formula; symmetry; theory; remark; result
Sc3Al2GaN6; P3m1; DFT (PBEsol); -; "directionally averaged hole effective mass (harmonic mean) 4.184 m_e; polycrystalline shear modulus in the Voigt-Reuss-Hill approximation 60.68 GPa; Hill-averaged Young's modulus 161.7 GPa; elastic stiffness c11 266.7 GPa; elastic stiffness c12 124.9 GPa"
Mg2SrWO6; C2/m; r2SCAN meta-GGA; -; directionally averaged hole effective mass (harmonic mean) 1.753 m_e
Rb2ZrI6; Fm-3m; r2SCAN meta-GGA; doubtful; directionally averaged hole effective mass (harmonic mean) 0.895 m_e
K2ThSb2; P-3m1; r2SCAN meta-GGA; -; directionally averaged hole effective mass (harmonic mean) 0.487 m_e
MgCdZnS3; Cm; DFT-LDA; -; directionally averaged hole effective mass (harmonic mean) 0.431 m_e
Ba4NaCuO6; C2/m; DFT (PBEsol); doubtful; directionally averaged hole effective mass (harmonic mean) 1.161 m_e
LiCu3SSe; P3m1; r2SCAN meta-GGA; -; directionally averaged hole effective mass (harmonic mean) 0.620 m_e
Ga6ScAlO12; R-3; BEEF-vdW; -; "directionally averaged hole effective mass (harmonic mean) 2.547 m_e; polycrystalline shear modulus in the Voigt-Reuss-Hill approximation 65.76 GPa; Hill-averaged Young's modulus 176.1 GPa; elastic stiffness c11 268.8 GPa; elastic stiffness c12 131.3 GPa; elastic stiffness c13 144.3 GPa"
Zn7SeS5Te; Cm; DFT (PBEsol); -; "directionally averaged hole effective mass (harmonic mean) 0.352 m_e; polycrystalline shear modulus in the Voigt-Reuss-Hill approximation 31.91 GPa; Hill-averaged Young's modulus 83.26 GPa; highest phonon frequency at q = 0 for the cell used in the calculation 329.4 cm⁻¹; enthalpy of mixing ΔH_mix from the Imm2 end members Zn7Se6Te and Zn7S6Te 1.925 meV/atom; Poisson's ratio (Hill) 0.305"
Cd2MgZn3Te6; P1; DFT (PBEsol); -; "directionally averaged hole effective mass (harmonic mean) 0.202 m_e; polycrystalline shear modulus in the Voigt-Reuss-Hill approximation 17.55 GPa; Hill-averaged Young's modulus 46.50 GPa; highest phonon frequency at q = 0 for the cell used in the calculation 260.5 cm⁻¹; enthalpy of mixing ΔH_mix from the Cc end members CdZn2Te3 and CdMg2Te3 5.825 meV/atom; Poisson's ratio (Hill) 0.325"
Hf2SnS4Se2; Cm; r2SCAN+D3(BJ); -; directionally averaged hole effective mass (harmonic mean) 0.969 m_e
Cs2CaTe2; Ibam; DFT (PBEsol); -; "directionally averaged hole effective mass (harmonic mean) 0.990 m_e; polycrystalline shear modulus in the Voigt-Reuss-Hill approximation 4.40 GPa; Hill-averaged Young's modulus 11.96 GPa; Poisson's ratio (Hill) 0.358; polycrystalline longitudinal sound velocity 2.270 km s⁻¹"
Ga4AlSbAs4; R3m; TASK; -; directionally averaged hole effective mass (harmonic mean) 0.183 m_e
CaY2SnO6; R3; optB86b-vdW; doubtful; directionally averaged hole effective mass (harmonic mean) 2.384 m_e
Na4Cu2PSb; Amm2; MS1; doubtful; directionally averaged hole effective mass (harmonic mean) 0.592 m_e
Be2Zn2TeS3; Cm; HLE17; -; directionally averaged hole effective mass (harmonic mean) 0.463 m_e